* monoclinic Mn(NH3)2F2 in C2/m, no. 12: r²SCAN+U+rVV10 volume 8.1 Å³ per atom
* monoclinic Nb4V2Zn3C3 (niobium vanadium zinc carbide) in C2/c, no. 15: r2SCAN meta-GGA resistivity times mean free path along worst axis 33.3 ×10⁻¹⁶ Ω m²